Relaxed structures from a DFT study of an O vacancy holding one H in amorphous In-Zn oxide (In:Zn = 1:5)

They can include metastable forms and reference structures, such as a clean host or a free molecule. Learned potentials proposed many of the starting structures, and made any amorphous part.

A periodic cell (HIn12O77Zn60, net moment 1 μB), relaxed in r2SCAN:
150
Lattice="12.3083 0 0 0 12.3083 0 0 0 12.3083" pbc="T T T"
O 10.816 3.085 0.009
H 1.963 5.112 0.15
Zn 6.77 0.348 0.218
O 9.744 5.859 0.247
O 5.438 7.349 0.183
Zn 7.718 6.471 0.304
O 0.531 0.406 0.433
Zn 6.267 3.4 0.535
Zn 9.261 2.179 0.756
O 2.611 7.744 1.048
Zn 11.22 11.888 1.139
O 3.414 1.335 1.338
O 4.737 4.477 1.331
O 4.497 10.416 1.505
In 2.841 5.694 1.62
O 11.164 7.867 1.649
In 0.792 8.831 1.604
O 7.665 2.882 1.745
In 11.288 5.452 1.739
Zn 4.5 8.274 1.757
O 8.443 9.568 1.806
Zn 6.527 10.243 1.827
Zn 1.638 0.699 2.026
O 10.009 0.845 2.036
O 6.741 12.189 2.118
O 7.484 6.246 2.224
O 11.977 10.489 2.306
Zn 3.751 2.948 2.424
Zn 10.232 9.513 2.556
Zn 8.239 4.526 2.719
O 2.276 4.114 2.81
In 4.583 12.249 2.806
O 10.092 4.072 2.859
Zn 5.686 5.564 2.866
Zn 7.809 8.001 2.983
O 6.015 8.75 3.002
Zn 8.605 12.21 3.05
O 4.111 6.648 3.055
Zn 10.894 2.176 3.202
O 0.237 1.118 3.445
Zn 6.777 2.331 3.462
O 2.611 12.01 3.488
O 1.436 8.472 3.556
O 4.864 1.945 3.73
O 11.97 5.726 3.846
Zn 11.769 11.586 3.929
O 6.645 4.297 4.008
O 9.911 10.976 3.994
Zn 2.129 10.251 4.245
Zn 1.235 4.636 4.3
Zn 2.994 7.403 4.438
O 7.945 1.107 4.453
Zn 0.059 7.472 4.452
O 8.849 8.249 4.554
Zn 10.505 4.666 4.732
Zn 5.388 9.35 4.677
O 5.347 11.344 4.686
O 10.676 2.703 5.083
O 3.474 9.163 5.128
In 1.483 0.975 5.176
O 0.789 11.234 5.307
O 1.363 3.228 5.609
O 1.985 6.14 5.556
Zn 6.937 12.161 5.559
Zn 4.633 2.206 5.695
In 9.79 9.797 5.742
Zn 9.068 1.948 5.804
O 11.609 8.606 5.758
Zn 6.369 4.389 5.932
Zn 8.298 7.038 5.875
O 9.855 5.751 6.153
Zn 4.235 11.803 6.205
O 3.15 1.095 6.338
Zn 11.973 2.71 6.508
O 5.763 8.626 6.466
O 8.097 10.907 6.505
O 7.884 3.315 6.577
Zn 2.694 4.553 6.584
O 4.549 3.913 6.704
O 5.814 0.974 6.75
Zn 0.388 10.008 6.794
O 7.119 5.939 6.863
Zn 10.859 7.237 6.953
Zn 3.828 9.094 7.089
Zn 1.766 7.267 7.242
Zn 7.162 9.489 7.337
O 11.035 10.927 7.293
O 0.58 1.21 7.366
O 9.175 8.328 7.378
Zn 5.652 6.94 7.518
O 9.12 1.175 7.625
O 3.703 7.061 7.632
O 1.864 9.185 7.694
Zn 7.186 1.904 7.836
O 10.907 3.644 7.844
In 8.951 4.647 7.773
O 0.062 6.649 7.948
Zn 9.326 11.624 7.948
O 4.097 10.965 7.963
Zn 2.202 1.991 8.075
Zn 0.068 4.731 8.328
O 1.911 4.057 8.387
Zn 12.111 12.173 8.518
Zn 4.893 0.351 8.637
Zn 4.595 3.567 8.793
Zn 10.243 2.118 8.93
O 6.475 3.46 9.074
O 3.757 1.831 9.216
O 7.025 9.266 9.23
Zn 2.645 10.366 9.211
O 6.67 0.529 9.363
O 8.923 6.015 9.435
Zn 3.742 6.489 9.45
O 5.758 6.717 9.547
In 8.997 8.249 9.475
O 9.175 10.755 9.676
O 0.789 10.99 9.719
O 8.963 3.308 9.783
Zn 7.053 5.204 9.795
Zn 0.087 7.042 9.889
Zn 7.247 11.133 9.896
O 11.265 0.939 10.043
O 12.061 5.087 10.313
O 1.985 6.808 10.289
Zn 7.27 2.186 10.425
O 3.961 4.715 10.394
O 10.969 8.211 10.445
In 1.836 4.553 10.623
O 3.92 9.266 10.581
In 5.921 8.451 10.789
Zn 11.752 9.977 10.791
Zn 9.794 12.248 10.851
In 10.11 4.572 10.952
O 3.276 11.931 11.014
O 1.709 2.573 11.188
In 3.576 1.649 11.449
O 8.29 8.115 11.527
Zn 2.49 8.27 11.475
Zn 1.455 11.533 11.538
Zn 12.223 1.947 11.595
O 8.399 1.028 11.681
O 6.927 4.911 11.732
O 5.675 1.86 11.816
Zn 5.037 5.537 11.813
O 6.624 10.643 11.797
Zn 4.366 10.697 11.946
O 1.056 9.584 11.983
O 10.391 10.769 12.065
Zn 10.272 7.714 12.23
Zn 8.581 9.973 12.211

A periodic cell (HIn12O77Zn60, net moment 1 μB), relaxed in HSE06:
150
Lattice="12.3083 0 0 0 12.3083 0 0 0 12.3083" pbc="T T T"
Zn 6.768 0.356 0.229
H 1.959 5.133 0.158
O 9.766 5.838 0.236
O 5.413 7.367 0.163
Zn 7.741 6.456 0.296
O 0.539 0.397 0.432
Zn 6.262 3.405 0.534
Zn 9.261 2.165 0.758
O 2.595 7.74 1.06
Zn 11.227 11.884 1.135
O 3.415 1.338 1.344
O 4.734 4.485 1.326
O 4.497 10.429 1.512
In 2.849 5.7 1.62
O 11.169 7.861 1.642
In 0.781 8.825 1.603
O 7.663 2.884 1.741
In 11.296 5.47 1.756
Zn 4.501 8.28 1.756
O 8.443 9.571 1.806
Zn 6.523 10.251 1.836
Zn 1.641 0.699 2.028
O 10.02 0.846 2.045
O 6.736 12.194 2.125
O 7.491 6.253 2.214
O 11.973 10.48 2.303
Zn 3.748 2.953 2.42
Zn 10.228 9.518 2.552
Zn 8.238 4.526 2.708
O 2.284 4.134 2.806
In 4.581 12.255 2.811
O 10.096 4.094 2.857
Zn 5.693 5.566 2.855
O 4.115 6.649 3.046
Zn 7.802 8.009 2.985
O 6.013 8.758 3.008
Zn 8.616 12.222 3.061
Zn 10.906 2.186 3.202
O 0.246 1.118 3.46
Zn 6.776 2.333 3.461
O 1.433 8.476 3.545
O 2.619 12.011 3.487
O 4.864 1.947 3.725
O 11.973 5.727 3.857
Zn 11.775 11.58 3.924
O 6.649 4.302 4.007
O 9.917 10.971 4.002
Zn 2.138 10.249 4.233
Zn 1.243 4.634 4.299
Zn 2.999 7.402 4.429
O 7.943 1.111 4.46
Zn 0.072 7.475 4.453
O 8.834 8.254 4.564
Zn 10.509 4.672 4.735
Zn 5.392 9.36 4.686
O 5.345 11.351 4.684
O 10.672 2.711 5.079
O 3.478 9.159 5.121
In 1.481 0.962 5.179
O 0.799 11.23 5.297
O 1.364 3.225 5.609
O 1.992 6.143 5.552
Zn 6.934 12.164 5.563
Zn 4.625 2.204 5.691
In 9.781 9.793 5.738
Zn 9.064 1.963 5.807
O 11.591 8.6 5.751
Zn 6.38 4.4 5.935
Zn 8.307 7.037 5.892
O 9.854 5.751 6.164
Zn 4.237 11.811 6.207
O 3.143 1.096 6.325
Zn 11.973 2.703 6.5
O 5.767 8.641 6.479
O 8.095 10.897 6.498
O 7.895 3.331 6.592
Zn 2.699 4.552 6.581
O 4.552 3.909 6.697
O 5.809 0.976 6.75
Zn 0.376 10.004 6.773
O 7.109 5.948 6.863
Zn 10.856 7.242 6.96
Zn 3.822 9.092 7.078
Zn 1.761 7.267 7.24
O 0.583 1.2 7.349
O 11.032 10.928 7.283
O 9.174 8.335 7.396
Zn 7.175 9.484 7.356
Zn 5.648 6.953 7.521
O 9.111 1.175 7.622
O 3.697 7.06 7.627
O 1.856 9.185 7.679
Zn 7.181 1.908 7.834
O 10.916 3.645 7.838
In 8.969 4.647 7.777
O 0.059 6.644 7.948
Zn 9.323 11.621 7.934
O 4.085 10.968 7.959
Zn 2.201 2 8.056
Zn 0.074 4.729 8.338
O 1.914 4.057 8.387
Zn 12.109 12.174 8.518
Zn 4.885 0.355 8.639
Zn 4.593 3.554 8.802
Zn 10.23 2.124 8.92
O 6.474 3.448 9.08
O 3.744 1.826 9.223
Zn 2.632 10.357 9.195
O 7.036 9.251 9.252
O 6.661 0.519 9.361
O 8.915 6.014 9.418
Zn 3.728 6.482 9.438
O 5.748 6.713 9.549
In 8.991 8.224 9.482
O 9.166 10.775 9.672
O 0.786 10.986 9.722
O 8.97 3.329 9.782
Zn 7.058 5.196 9.792
Zn 0.087 7.027 9.885
Zn 7.248 11.13 9.914
O 11.261 0.945 10.029
O 12.071 5.073 10.319
O 1.983 6.805 10.299
Zn 7.254 2.171 10.425
O 3.954 4.722 10.389
O 10.968 8.205 10.433
In 1.844 4.555 10.631
O 3.914 9.268 10.587
In 5.898 8.441 10.772
Zn 11.744 9.97 10.793
Zn 9.792 12.254 10.845
In 10.136 4.54 10.965
O 3.279 11.939 11.043
O 1.727 2.592 11.217
In 3.571 1.644 11.46
O 8.312 8.105 11.53
Zn 2.488 8.264 11.489
Zn 1.462 11.514 11.541
Zn 12.24 1.936 11.59
O 8.392 1.029 11.68
O 6.921 4.913 11.729
O 5.66 1.862 11.824
Zn 5.04 5.542 11.806
O 6.62 10.649 11.803
Zn 4.381 10.697 11.946
O 1.045 9.573 11.991
O 10.384 10.776 12.06
Zn 10.282 7.693 12.218
Zn 8.576 9.965 12.212
O 10.817 3.052 12.305
